Calculated properties

formula; symmetry; method; V/N [Å³/atom]
MgZnSiO4; Cmc21; OFR2; 8.9